rVV10 gives TiVTaS6 (P3m1) (remark: without LO-TO splitting) a highest phonon wavenumber at q = 0 (without LO–TO splitting) of 383 cm⁻¹.

DFT-PBEsol predicts that PdPtNi2GeSi (P4mm) (-2.4% uniaxial strain along [110]) (remark: without LO-TO splitting) has a highest phonon wavenumber at q = 0 (without LO–TO splitting) of 418 cm⁻¹.

DFT-PBEsol predicts that CaTi2Pt3 (P4/mmm) (remark: without LO-TO splitting) has a highest phonon wavenumber at q = 0 (without LO–TO splitting) of 252 cm⁻¹.

rVV10 gives Bi3AlSe6 (R3m) (remark: without LO-TO splitting) a highest phonon wavenumber at q = 0 (without LO–TO splitting) of 278 cm⁻¹.

DFT-PBEsol predicts that Ag2GeS3 (Cmc2_1) (remark: without LO-TO splitting) has a highest phonon wavenumber at q = 0 (without LO–TO splitting) of 402 cm⁻¹.

PET-OMat-S (machine-learned potential) predicts that Mg2BeZn3Te6 (P3m1) (remark: without LO-TO splitting) has a highest phonon wavenumber at q = 0 (without LO–TO splitting) of 448 cm⁻¹.

SevenNet-0 (machine-learned potential) predicts that Ca2PtAuP2 (P-6m2) (+1.5% biaxial strain in the (001) plane) (remark: without LO-TO splitting) has a highest phonon wavenumber at q = 0 (without LO–TO splitting) of 301 cm⁻¹.

DFT (r2SCAN) predicts that AgBi3S6 (P-1) (+0.8% uniaxial strain along [010]) (remark: without LO-TO splitting) has a highest phonon wavenumber at q = 0 (without LO–TO splitting) of 320 cm⁻¹.

BEEF-vdW predicts that B2 PtAl (Pm-3m) (remark: without LO-TO splitting) has a highest phonon wavenumber at q = 0 (without LO–TO splitting) of 209 cm⁻¹.

DFT (r2SCAN) predicts that BaScSiF (P4/nmm) (-0.75% biaxial strain in the (100) plane) (remark: without LO-TO splitting) has a highest phonon wavenumber at q = 0 (without LO–TO splitting) of 320 cm⁻¹.

DFT-PBEsol gives tetragonal PbTiO3 (P4mm) (+4.5% shear strain between [110] and [001]) (remark: doubtful: it relaxed to a cell whose proportions differ from the given one's by over 8%; without LO-TO splitting) a highest phonon wavenumber at q = 0 (without LO–TO splitting) of 678 cm⁻¹. Measurements on unstrained PbTiO3 (tetragonal, P4mm) find a highest zone-centre phonon of 794 cm⁻¹ (single crystal, A1(LO3) mode, Raman).

DFT-PBEsol gives BeCd2ZnS4 (R3m) (+2.4% uniaxial strain along [11-20]) (remark: without LO-TO splitting) a highest phonon wavenumber at q = 0 (without LO–TO splitting) of 602 cm⁻¹.